Calculated properties

Task: estimate the r2SCAN ΔSCF on r2SCAN+rVV10 geometries result for an O atom (bonded to Mo; accepting an H bond from N; one of 2 alike) of intact adsorbed MoO2Cl2 on aminated monoclinic HfO2(001), with 3.8 bridging NH2 and 3.8 bridging OH per nm² (coverage 0.95 per nm²) (remark: not checked against measurements; the surface is metastable, as it has a lower form).
Answer: O 1s binding energy minus that of O bonded to Mo in gaseous MoO<sub>2</sub>Cl<sub>2</sub> -3.08 eV, O 1s binding-energy shift excluding final-state relaxation, relative to O bound to Mo in gaseous MoO<sub>2</sub>Cl<sub>2</sub> -1.58 eV and final-state relaxation contribution to the O 1s chemical shift from oxygen bonded to molybdenum in the free MoO<sub>2</sub>Cl<sub>2</sub> molecule -1.50 eV

Task: estimate the RPBE//rev-vdW-DF2 result for Ti(N(CH3)2)3Cp adsorbed on Si-terminated C54-TiSi2(111) precovered with 8.8 Si per nm² (surface cell area 1.82 nm²) (remark: the same calculation in rev-vdW-DF2 missed its lab check on clean surfaces; the search may have missed a lower arrangement of the layer).
Answer: ΔE<sub>f</sub> (reference: Ti(N(CH<sub>3</sub>)<sub>2</sub>)3Cp gas) 0.35 eV and change in adsorption energy relative to the clean surface (positive = weaker binding) -0.13 eV